Computed values

Compound & Space group & System & Theory & Average nearest-neighbor distance [angstrom] & Shortest Ge–neighbor distance in the first coordination shell [angstrom] & Longest Ge bond length in the first coordination shell [angstrom] \\
\hline
Ge$_{5}$Si$_{9}$ & Cm, #8 & +3.6% shear deformation between [001] and [010] & DFT (PBE) & 2.383 & 2.403 & 2.490 \\